- B1 NaBr: MS2 conduction-band effective mass 0.34 m_0
- HfSe2, sheet: hybrid DFT (HSE06) calculated E_gap 1.35 eV
- LaSnAlTiO6 (F-43m): DFT (PBEsol) calculated E_gap 1.93 eV
- BaCaTi2O6 (Amm2): PBEsol+U calculated E_gap 2.09 eV